Simulation summary

formula & system & method & remark & optical permittivity perpendicular to c & optical permittivity along c \\
\hline
wurtzite AlN with Zn on 8.33% of the cation sites and Ti on 8.33% of the cation sites & stress-free, one quasi-random Al40Zn4Ti4N48 cell & PBEsol & the same calculation in r2SCAN+rVV10 missed its lab check & 5.12 & 5.60 \\
wurtzite AlN with Zn on 8.33% of the cation sites and Zr on 8.33% of the cation sites & (0001) film at +2% biaxial strain, one quasi-random Al40Zn4Zr4N48 cell & r²SCAN+rVV10 & this method missed its lab check & 4.74 & 4.99 \\
Mg/Sn co-substituted wurtzite AlN with cation-site fractions of 8.33% Mg and 8.33% Sn & zero pressure, one Al$_{40}$Mg$_4$Sn$_4$N$_{48}$ SQS & r2SCAN & the same calculation in r2SCAN+rVV10 missed its lab check & 4.43 & 4.66 \\
Zn/Zr co-substituted wurtzite GaN with cation-site fractions of 4.17% Zn and 4.17% Zr & zero pressure, one Ga$_{44}$Zn$_2$Zr$_2$N$_{48}$ SQS & r²SCAN+rVV10 & this method missed its lab check & 5.54 & 5.73 \\
Mg/Si co-substituted wurtzite Al$_{0.75}$Sc$_{0.25}$N with cation-site fractions of 2.08% Mg and 2.08% Si & zero pressure, one Al$_{34}$Sc$_{12}$SiMgN$_{48}$ SQS & LDA & the same calculation in r2SCAN+rVV10 missed its lab check & 5.14 & 5.41 \\
Mg/Mo co-substituted wurtzite AlN with cation-site fractions of 12.5% Mg and 4.17% Mo & zero pressure, one Al$_{40}$Mg$_6$Mo$_2$N$_{48}$ SQS & LDA & the same calculation in r2SCAN+rVV10 missed its lab check & 5.07 & 5.62 \\
Gd-substituted wurtzite AlN (33.3% cation-site substitution) & (0001) film, 0% biaxial strain, one Al$_{32}$Gd$_{16}$N$_{48}$ SQS & PBEsol & the same calculation in r2SCAN+rVV10 missed its lab check & 5.95 & 6.01 \\
wurtzite ZnO with Li on 4.17% of the cation sites and B on 4.17% of the cation sites & stress-free, one quasi-random Zn44Li2B2O48 cell & PBEsol & the same calculation in r2SCAN+rVV10 missed its lab check & 4.92 & 4.98 \\
Y-substituted wurtzite AlN (16.7% cation-site substitution) & (0001) film, +3% biaxial strain, one Al$_{40}$Y$_8$N$_{48}$ SQS & r2SCAN & the same calculation in r2SCAN+rVV10 missed its lab check & 4.76 & 4.87 \\
B-substituted wurtzite Al$_{0.75}$Sc$_{0.25}$N (2.08% cation-site substitution) & zero pressure, one Al$_{35}$Sc$_{12}$BN$_{48}$ SQS & r2SCAN & the same calculation in r2SCAN+rVV10 missed its lab check & 4.81 & 5.02 \\
wurtzite-type Zn$_{0.67}$Mg$_{0.33}$O containing Ti at 2.08% of cation sites and charge-balancing cation vacancies at 2.08% of cation sites & zero pressure, one Zn$_{30}$Mg$_{16}$TiO$_{48}$ SQS & PBEsol & the same calculation in r2SCAN+rVV10 missed its lab check & 4.06 & 4.16 \\
Ca/Hf co-substituted wurtzite GaN with cation-site fractions of 8.33% Ca and 8.33% Hf & (0001) film, -2% biaxial strain, one Ga$_{40}$Ca$_4$Hf$_4$N$_{48}$ SQS & r2SCAN & the same calculation in r2SCAN+rVV10 missed its lab check & 5.52 & 5.82 \\
Zn/Zr co-substituted wurtzite AlN with cation-site fractions of 25% Zn and 25% Zr & zero pressure, one Al$_{24}$Zn$_{12}$Zr$_{12}$N$_{48}$ SQS & LDA & the same calculation in r2SCAN+rVV10 missed its lab check & 6.26 & 6.52 \\
Zn/Si co-substituted wurtzite GaN with cation-site fractions of 8.33% Zn and 8.33% Si & (0001) film, +2% biaxial strain, one Ga$_{40}$Zn$_4$Si$_4$N$_{48}$ SQS & LDA & the same calculation in r2SCAN+rVV10 missed its lab check & 5.82 & 5.89 \\
Sc-substituted wurtzite AlN (25% cation-site substitution) & (0001) film, 0% biaxial strain, one Al$_{36}$Sc$_{12}$N$_{48}$ SQS & r²SCAN+rVV10 & this method missed its lab check & 4.79 & 5.01 \\
In-substituted wurtzite AlN (33.3% cation-site substitution) & (0001) film, +2% biaxial strain, one Al$_{32}$In$_{16}$N$_{48}$ SQS & r2SCAN & the same calculation in r2SCAN+rVV10 missed its lab check & 5.10 & 5.26 \\